Simulation summary

BMoO3 (space group R-3c) by r2SCAN+U -> formation energy from the elements -2.38 eV/atom